Simulation summary

B4 Ti1 Zr1 (P6/mmm) by mBEEF → density of states within about 0.2 eV of the Fermi energy 0.118 states/eV per atom
Cd1 La2 O6 V1 (R-3), at the lattice parameters of MgLa2VO6 by PBEsol → lowest Γ-point phonon frequency excluding acoustic modes (imaginary reported as negative) -67.97 1/cm
As3 S1 Ti2 (P4mm) by r2SCAN (remark: doubtful) → density of states within about 0.2 eV of the Fermi energy 0.292 states/eV per atom
Li1 O8 (C2), -0.8% biaxial strain parallel to (001) by r2SCAN → mean atomic volume 10.0 Å³/atom
Cu1 Ge1 Zn1 (F-43m), at the lattice parameters of AuZnGe by rev-vdW-DF2 (remark: without LO-TO splitting) → maximum zone-center phonon frequency (no LO-TO splitting) 121 1/cm
K3 Se1 Ta1 Te3 (R3m) by r2SCAN → lowest Γ-point phonon frequency excluding acoustic modes (imaginary reported as negative) 46.54 1/cm, average ε_∞ 4.618, n_avg (long-wavelength limit, mean over directions) 2.149
Ag1 K1 O2 (C2/c) by r2SCAN (remark: without LO-TO splitting) → maximum zone-center phonon frequency (no LO-TO splitting) 596 1/cm
Br4 Hf1 I2 Rb2 (C2/m), uniaxially strained by -2.4% along [010] by r2SCAN → strain energy E_s 1.290 meV per atom, σ (uniaxial, tension positive) -0.477 GPa
D019 Ni3Sn, uniaxially strained by +2.4% along [1-100] by r2SCAN → lowest Γ-point phonon frequency excluding acoustic modes (imaginary reported as negative) 96.53 1/cm
Na3TeF (Pm-3m), -1.6% biaxial strain in the (001) plane by r2SCAN+D3(BJ) → mean atomic volume 19.4 Å³/atom
Hg6 S5 Se1 (P31m) by HSE12 → theoretical lowest direct bandgap 0.672 eV
GeSi7 (P3m1), -0.5% biaxial strain in the (10-10) plane by PBEsol → mean atomic volume 20.1 Å³/atom
Hg2 S5 Se1 Zn4 (R3m) by Stillinger-Weber (force field) (remark: without LO-TO splitting) → maximum zone-center phonon frequency (no LO-TO splitting) 454 1/cm
CaLaAgGa (F-43m) by PBEsol → mean atomic volume 25.1 Å³/atom
zinc-blende AlN by HSE06+BSE → n(589 nm) with excitonic effects 2.125 [measured: AlN (wurtzite, P63mc): refractive index 2.15 (300 K, infrared)]
Ir3 O8 W1 (Immm) by SevenNet-l3i5 (machine-learned potential) → lowest Γ-point phonon frequency excluding acoustic modes (imaginary reported as negative) 107.4 1/cm
Pt1 Ta7 (I4/mmm), uniaxially strained by -1.5% along [100] by rSCAN → density of states within about 0.2 eV of the Fermi energy 0.675 states/eV per atom
AgRhS2 (R-3m) by HSE06 → mean atomic volume 19.3 Å³/atom
Al2 Fe1 Si1 (P63/mmc) by PBEsol → mean atomic volume 13.1 Å³/atom
Ge4 Ni2 Ru1 (R-3m) by r2SCAN → crystal density 8.084 g/cc, average distance from each atom to its closest neighbor 2.426 angstrom, a 3.724 angstrom, unit-cell edge length c 26.11 angstrom, mean bond length between the Ru site and its 8 nearest neighbours 2.544 angstrom
Bi1 In1 S3 (P21/m) by r2SCAN → mean atomic volume 25.7 Å³/atom
Al1 Ga2 In1 O6 (R-3), -0.75% biaxial strain parallel to (0001) by MACE-MPA-0 (machine-learned potential) → mean atomic volume 10.7 Å³/atom
Ga2NSb (Pmc21), +2.4% uniaxial strain along [100] by r2SCAN → theoretical energy gap 0.00 eV
Ga2 N1 Sc6 (Fm-3m), (001) plane strained biaxially by +1%, remaining dimensions unchanged by AM05 → density of states within about 0.2 eV of the Fermi energy 0.891 states/eV per atom
I1 N1 Ti1 (P4/nmm) by rVV10 → lowest Γ-point phonon frequency excluding acoustic modes (imaginary reported as negative) -66.23 1/cm
Ca1 Se6 Sn4 Sr1 (C2/m) by PBEsol → longitudinal wave velocity of the polycrystalline aggregate 3.995 km/s, polycrystalline shear wave velocity 2.220 km/s, elastic Debye temperature θ_D 245.3 K
Ag1 Li2 O4 P1 (I-42m) by PBEsol → elastic stiffness constant C33 72.63 GPa, elastic stiffness constant C44 42.99 GPa, Poisson's ratio (Voigt–Reuss–Hill average) 0.318, longitudinal wave velocity of the polycrystalline aggregate 5.378 km/s, polycrystalline shear wave velocity 2.781 km/s, elastic Debye temperature θ_D 419.4 K
B1 Li1 O2 (Cc) by RPA@r2SCAN → E_f -2.59 eV atom⁻¹ [measured: B1 Li1 O2 (monoclinic, P21/c): formation enthalpy -1019.2 kJ/mol (298 K)]
La2Se3 (R-3c) by PBEsol → mean atomic volume 32.3 Å³/atom
Cs1 Nd1 S2 (P63/mmc), -1.5% biaxial strain parallel to (0001) by r2SCAN → largest atomic spin magnetic moment 3.004 Bohr magnetons, strain energy E_s 3.781 meV per atom, mean in-plane stress σ_∥ (positive = tensile) -1.317 GPa
pyrite-type ZnO2, +2% biaxial strain parallel to (001) by PET-OMat-S (machine-learned potential) → mean atomic volume 10.4 Å³/atom
As3 Cd3 S1 Sc3 Se2 (Cm) by PBEsol (remark: doubtful: it relaxed to a cell whose proportions differ from the given one's by over 8%) → harmonic mean of the directional hole effective masses 1.611 mₑ, Voigt–Reuss–Hill shear modulus 10.15 GPa, Hill Young's modulus E_H 28.69 GPa, maximum phonon frequency at Γ (simulation cell) 324.8 1/cm, ΔE_mix vs. R3m CdScAsS and R3m CdScAsSe -0.099 meV per atom, Poisson's ratio (Voigt–Reuss–Hill average) 0.414